Simulation summary

| compound | functional | remark | result |
|---|---|---|---|
| P4/mmm TiAl(101) on P21/c La2Si2O7(100) | r²SCAN+rVV10 | this method failed a lab check: work of separation | ideal work of separation (W_sep) 0.706 J/m^2 |
| NbRu (101)/IrO2 (100) | r²SCAN+rVV10 | - | ideal work of separation (W_sep) 4.74 J/m^2; minimum interfacial distance 2.06 Å; contact potential difference Φ(NbRu) − Φ(IrO2) -1.71 eV |